PBEsol gives a (010) slab of ordered Pb₂CdS₁.₅Se₁.₅ (C2/m) (12.4 Å thick film) a calculated minimum direct energy gap of 1.055 eV. TASK predicts that a (010)-oriented slab of K₂NaGaAs₂ (around 7 angstroms thick, outermost potassium swapped out for cesium) (remark: doubtful: the cell, or its vacuum, may be too small for this result) has a calculated minimum direct energy gap of 0.792 eV. r²SCAN+D3(BJ) predicts that a 2D sheet of CaThI₆ (C2/m) (3 layers thick) has a calculated minimum direct energy gap of 3.232 eV. Measurements on bulk ZnTe (cubic, F-43m) find a band gap of 2.26 eV (300 K). LDA (VWN) gives a 2D sheet of zinc telluride (R3̄m) (number of layers: 1) a calculated minimum direct energy gap of 0.748 eV. optB86b-vdW predicts that the (100) surface of PbO2 (C2/m) (7.8 Å film) has a calculated minimum direct energy gap of 0.656 eV. HISS gives SrMgGe (Pnma) a calculated minimum direct energy gap of 0.530 eV. LDA gives a (110) slab of Ba₂AuP (Fm3̄m) (16.5 Å thick film) a calculated minimum direct energy gap of 0.550 eV. vdW-DF-cx gives diindium pentatelluride(II) a calculated minimum direct energy gap of 0.747 eV. HSE06 gives a (110) slab of chalcopyrite zinc tin nitride (I4̄2d) (10.0 Å thick film) a calculated minimum direct energy gap of 1.423 eV. PBEsol predicts that a (010)-oriented slab of strontium metatantalate (about 8 Å thick, orientation given in the ordered crystal's axes, with antimony in place of the outermost tantalum) has a calculated minimum direct energy gap of 2.562 eV. HISS gives a (112̄0) slab of YAgS₂ (P3m1) (10.0 Å thick film) a calculated minimum direct energy gap of 3.662 eV. HSE06 gives a (112̄0) slab of ordered Hg₀.₅Zn₀.₅Se₀.₂₅Te₀.₇₅ (P3m1) (10.9 Å thick film) a calculated minimum direct energy gap of 1.541 eV.